Calculated properties

When a tungsten substitutional on indium (W(In)) in InGaZnO₄ (IGZO) [#10] (Ga and Zn ordered in rows, charge +2, spin 1/2, on the In site with 6 O at a mean 2.19 Å, about Ci symmetry, nucleus: Zn with 4 O at 1.96 to 2.06 Å, 3.58 Å from the atom with the most spin, mean of 2 alike) is calculated with DD-PBE0 on HSE06 geometries (remark: sensitive to the k-mesh; the isotropic part lacks core polarization), the isotropic ⁶⁷Zn hyperfine coupling a is 4.36 MHz and the axial ⁶⁷Zn hyperfine coupling b (A∥ = a + 2b) is 0.29 MHz. When a copper–nitrogen defect pair (Cu(Zn)–N(O)) in ZnO (zinc oxide) (charge -1, spin 1/2, about C3v symmetry, nucleus: Zn with 4 O at 1.95 to 1.99 Å, 3.22 Å from the atom with the most spin, mean of 6 alike) is calculated with DD-PBE0 on HSE06 geometries (remark: the isotropic part lacks core polarization), the isotropic ⁶⁷Zn hyperfine coupling a is -0.93 MHz and the axial ⁶⁷Zn hyperfine coupling b (A∥ = a + 2b) is 0.09 MHz.